Calculations on triclinic GaSeO (P1) with DFT (r2SCAN) (remark: doubtful: the k-mesh, or the interpolation on it, may be too coarse) yield a bulk modulus B0 of 67 GPa.
Calculations on LiMnAs (P4/nmm) (+1% biaxial strain in the (100) plane, other dimensions held) with DFT-PBEsol yield a total magnetic moment per atom of 0.00 μB/atom.
Calculations on orthorhombic tantalum pentoxide (Pmmn) (+0.5% uniaxial strain along [100]) with DFT-PBEsol yield an E_strained − E_unstrained of 0.202 meV per atom and a uniaxial tensile stress (negative in compression) of 1.308 GPa.
With PET-OMat-S (machine-learned potential), we obtain for rhombohedral CoFe6 (R-3m) a volume per atom of 10.3 Å³/atom.